DFT results

We ran r²SCAN+rVV10 on PbBrCl (space group Pnma) and found that its stiffness coefficient c44 is 16.3 GPa, its stiffness coefficient c55 is 12.7 GPa and its stiffness coefficient c66 is 26.7 GPa. When C6H10Cl2Cu2N2O2 (space group C2/c) is calculated with r²SCAN+rVV10 (remark: elastically unstable), the stiffness coefficient c46 is 2.8 GPa. We ran r²SCAN+rVV10 on Ag3SF6 (space group Cmc21) and found that its stiffness coefficient c44 is 1.5 GPa, its stiffness coefficient c55 is 16.8 GPa and its stiffness coefficient c66 is 11.5 GPa. When ordered Ba1.5Ca0.5Pt (space group C2/m) is calculated with r²SCAN+rVV10, the stiffness coefficient c11 is 20.8 GPa, the stiffness coefficient c12 is 15.0 GPa, the stiffness coefficient c13 is 13.4 GPa, the stiffness coefficient c22 is 38.5 GPa, the stiffness coefficient c23 is 12.0 GPa and the stiffness coefficient c33 is 24.0 GPa. We ran r2SCAN on Gd3Lu5O12 (space group P1) and found that its stiffness coefficient c24 is 0.5 GPa, its stiffness coefficient c25 is 0.6 GPa, its stiffness coefficient c26 is -8.9 GPa, its stiffness coefficient c34 is 1.0 GPa, its stiffness coefficient c35 is 0.8 GPa and its stiffness coefficient c36 is 8.6 GPa. We ran r2SCAN on Nb6IrAu (space group Pm-3) and found that its stiffness coefficient c11 is 401 GPa, its stiffness coefficient c12 is 120 GPa and its stiffness coefficient c44 is 68.7 GPa. We ran r2SCAN on Y3Rh2PdSn3 (space group P-62m) and found that its stiffness coefficient c11 is 179 GPa, its stiffness coefficient c12 is 63.0 GPa, its stiffness coefficient c13 is 97.6 GPa, its stiffness coefficient c33 is 123 GPa and its stiffness coefficient c44 is 60.6 GPa. We ran r2SCAN on Y4CPSe2 (space group P2/m) and found that its stiffness coefficient c11 is 180 GPa, its stiffness coefficient c12 is 46.0 GPa, its stiffness coefficient c13 is 55.2 GPa, its stiffness coefficient c22 is 178 GPa, its stiffness coefficient c23 is 56.3 GPa and its stiffness coefficient c33 is 164 GPa.